{"formula": "Sr2NH", "sg": "R-3m", "case": "(10-10) surface, 5.4 Å film", "xc": "PBEsol", "VBM depth below vacuum [eV]": 2.21}
{"formula": "(100)-oriented Ga4P3Sb surface", "sg": "I-42m", "case": "14.0 Å film", "xc": "PBEsol", "VBM depth below vacuum [eV]": 4.67}
{"formula": "(010)-oriented Ga2In2N3As surface", "sg": "Cm", "case": "3.4 Å film", "xc": "PBEsol", "VBM depth below vacuum [eV]": 5.44}
{"formula": "Sb2STe2", "case": "sheet", "xc": "HSE06", "remark": "doubtful", "VBM depth below vacuum [eV]": 5.77}
{"formula": "Ag2SiTe3", "sg": "P21/c", "case": "(010) surface, 10.9 Å film", "xc": "EV93", "VBM depth below vacuum [eV]": 4.61}
{"formula": "In2PAs", "sg": "Pmn21", "case": "(100) surface, 10.6 Å film", "xc": "HSE06", "VBM depth below vacuum [eV]": 5.42}
{"formula": "(010)-oriented Al4GaAsSb4 surface", "sg": "Imm2", "case": "10.7 Å film", "xc": "PBEsol", "VBM depth below vacuum [eV]": 4.85}
{"formula": "(11-20)-oriented Al2Ga2NP3 surface", "sg": "P3m1", "case": "9.2 Å film", "xc": "r²SCAN", "VBM depth below vacuum [eV]": 5.59}
{"formula": "Cd5SSeTe3", "sg": "R3m", "case": "(11-20) surface, 8.9 Å film", "xc": "PBEsol", "VBM depth below vacuum [eV]": 5.47}
{"formula": "Ca5S4Se", "sg": "C2/m", "case": "(110) surface, 7.6 Å film", "xc": "LDA", "VBM depth below vacuum [eV]": 4.81}
{"formula": "(010)-oriented In5As2Sb3 surface", "sg": "Cm", "case": "9.0 Å film", "xc": "r²SCAN", "VBM depth below vacuum [eV]": 4.92}
{"formula": "carbon nitride imide (HC2N3)", "case": "(110)-oriented surface, 7.7 Å film", "xc": "LDA", "VBM depth below vacuum [eV]": 6.96}